{"compound": "Al7BN8", "space_group": "Cm, no. 8", "system": "P_i center, ordered phase of the alloy", "method": "G0W0@r2SCAN + r2SCAN relaxation energies", "remark": "a lower state may be missing; an unsure finite-size correction; the host's gap may be too narrow; not converged with the cell's size; not checked against measurements", "ε(3+/+) − E_v [eV]": 2.91}
{"compound": "amorphous-phase SiO2", "system": "reaction Si-O + NH3 → Si-NH2 + H-O of one molecule with one Si-O bond, breaking one 1.63 Å bond, chosen for its low saddle-point energy, between an attacked Si with 4 O ligands and a leaving O linking 2 Si at an angle of 143°", "method": "transition-state theory on r2SCAN+rVV10", "remark": "not checked against measurements; a learned potential made the glass; other bonds change too; no tunnelling or back reaction", "log₁₀ of the pseudo-first-order rate constant per bond in s⁻¹, in equilibrium with gas at 1 bar and 400 °C": 1.6, "log₁₀ of the pseudo-first-order rate constant per bond in s⁻¹, in equilibrium with gas at 1 bar and 900 °C": 3.1}
{"compound": "Ru(CO)4 adsorbed on Al-terminated RuAl(100)", "method": "optB88-vdW//rev-vdW-DF2", "remark": "the same calculation in rev-vdW-DF2 missed its lab check", "binding energy to the surface (negative if bound) [eV]": -3.11, "ΔE_form (ref. Ru(s), CH4(g), H2O(g), H2(g)) [eV]": 5.47}
{"compound": "Al–ligand bond scission on Al-terminated Al3Ta(110) (Al(N(CH3)2)(CH3)2* → Al(CH3)2* + N(CH3)2*)", "method": "rev-vdW-DF2", "remark": "this method puts whole depositions too far uphill", "reaction energy E_rxn, non-interacting separate adsorbates [eV]": 0.40}
{"compound": "elemental silicon", "system": "S_Si center, q = +1, 1 unpaired spin, defect density 1e20 cm⁻³, without phonon-carrier scattering", "method": "PBEsol (partly with r2SCAN force constants) + T-matrix and Boltzmann transport", "remark": "the same calculation in r2SCAN missed its lab check on dopants that give free carriers; leaves out scattering by the defect's spin or reorientation; from a small supercell, whose images affect the defect strongly", "average rate of phonon scattering by defects at 1 THz [ns⁻¹]": 0.37, "average rate of phonon scattering by defects at 1.5 THz [ns⁻¹]": 2.2, "average rate of phonon scattering by defects at 2 THz [ns⁻¹]": 9.8, "average rate of phonon scattering by defects at 3 THz [ns⁻¹]": 130, "average rate of phonon scattering by defects at 4 THz [ns⁻¹]": 79, "average rate of phonon scattering by defects at 6 THz [ns⁻¹]": 77}
{"compound": "decomposition of surface-bound CH4 to surface-bound CH3 and H on Ir(111) with 5.8 coadsorbed CH3C per nm²", "system": "supercell area of 1.03 nm²", "method": "harmonic transition-state theory on RPBE//rev-vdW-DF2", "remark": "the reactant is unbound in this method, so this means little", "log10(k_1/s⁻¹), forward step, T = 200 °C": -2.1, "log10(k_1/s⁻¹), forward step, T = 300 °C": 0.1, "log10(k_1/s⁻¹), forward step, T = 400 °C": 1.7}
{"compound": "BCl3 on the (110) surface of molybdenum", "method": "optB88-vdW//rev-vdW-DF2", "remark": "the same calculation in rev-vdW-DF2 missed its lab check", "binding energy to the surface (negative if bound) [eV]": -2.10, "formation energy referenced to gas-phase HCl, BH3 and H2 [eV]": -4.52}
{"compound": "InGaZnO4 with an amorphous structure", "system": "Ga atom (bonded to 4 O and 1 H; to 4 O without the defect; 1.68 Å from the defect) at an O vacancy holding two H (charge 0; as two H on metals; the missing O was bonded to 2 Ga and 1 Zn; nearest metals Ga at 1.9 Å, Zn at 2.1 Å, Ga at 2.5 Å, Ga at 3.1 Å and Zn at 3.4 Å)", "method": "r2SCAN", "remark": "not checked against measurements; a learned potential made the glass; with the core hole its sign may differ", "Ga 1s binding energy shift without final-state effects, relative to the Ga average in the defect-free film [eV]": -0.04, "Ga 1s binding energy shift in the initial-state approximation, relative to the same atom without the defect [eV]": -0.07}
{"compound": "EI fragmentation MgH + e⁻ → H⁺ + Mg + 2e⁻ in the gas phase", "method": "ωB97M-V//ωB97X-D3(BJ)", "remark": "not checked against measurements", "thermodynamic threshold energy at 0 K [eV]": 14.61}
{"compound": "hydroxylated (-111) surface of monoclinic ZrO2 with 4.5 bridging OH groups per nm²", "system": "N atom (in C6H4N3; bonded to N and C, and to Zr of the surface) of reacted benzotriazole (split into C6H4N3 (on Zr) and H (on O)), areal coverage of 0.75 per square nanometer", "method": "r2SCAN ΔSCF on r2SCAN+rVV10 geometries", "remark": "its lab check passed, but had no case like this; other products may be lower", "binding energy E_b of the nitrogen 1s level with respect to the vacuum level of the surface without adsorbates (calibrated to one measured line) [eV]": 404.13}
{"compound": "tellurium-doped GaAs (F-43m) with a dopant concentration of 6.9×10²⁰ atoms/cm³ (3.12% of the arsenic replaced)", "system": "periodic charge-neutral doping, pristine r2SCAN lattice constants, SOC not included", "method": "TASK on r2SCAN geometries", "remark": "the same calculation in HSE06 missed its lab check", "computed E_g(doped) − E_g(undoped), taken between host-like band edges [eV]": 0.010}
{"compound": "S substituting for Co at the coincidence interface of Si-terminated CoSi2(111) with Si-terminated 3C-SiC(111)", "system": "substituting on the most open Co site, one solute atom per 1.10 nm², matched at 9:13 surface cells, rotated by 13.9°, SiC strained by 1.5% and 1.5%", "method": "r2SCAN", "remark": "not checked against measurements; an idealized interface, with no sites tried inside the SiC", "E_seg relative to a substitutional site in bulk CoSi2 (negative if bound) [eV]": 0.06}
{"compound": "HBr on Si-terminated TiSi(210) (b < c < a setting)", "method": "detailed balance with unit sticking on rev-vdW-DF2", "remark": "this method missed its lab check on binding energies", "desorption rate constant at 200 °C, log10(k/s⁻¹)": 9.5, "desorption rate constant at 300 °C, log10(k/s⁻¹)": 10.3, "desorption rate constant at 400 °C, log10(k/s⁻¹)": 10.9}
{"compound": "dissociative electron capture by gaseous C2H3 to form the CH2⁻ anion and neutral CH", "system": "parent molecule: vinyl radical", "method": "PBE0-D3(BJ)//ωB97X-D3(BJ)", "remark": "not checked against measurements", "thermodynamic threshold energy at 0 K [eV]": 6.63}
{"compound": "amorphous 1:3:2 indium-gallium-zinc oxide", "system": "Zn atom (neighbours O at 1.91, 1.94, 1.96 and 2.32 Å; nearest metal Ga at 2.82 Å; 2.35 Å from the defect) at interstitial H (charge +1; as a hydroxyl; nearest metals Zn at 2.4 Å, Zn at 2.5 Å, Ga at 2.6 Å, Zn at 2.7 Å and In at 2.7 Å)", "method": "r2SCAN ΔSCF", "remark": "not checked against measurements; a learned potential made the glass; without the cell's charged background, about 0.2 eV higher per unit of positive charge", "Zn 2p core-level shift (CLS) from the mean Zn binding energy in the pristine film [eV]": 0.64}
{"compound": "Rh(PF3)3(a) → Rh(PF3)2(a) + PF3(a) on the rhodium (111) surface", "method": "harmonic transition-state theory on optB88-vdW//rev-vdW-DF2", "remark": "the same calculation in rev-vdW-DF2 missed its lab check on barriers; a bond is so stretched that an adsorbate may be little more than its pieces; the path may not begin at the reactant's pose; no saddle, as the path falls straight to the products", "log10(k_1/s⁻¹), forward step, T = 200 °C": 12.8, "log10(k_1/s⁻¹), forward step, T = 300 °C": 12.8, "log10(k_1/s⁻¹), forward step, T = 400 °C": 12.7}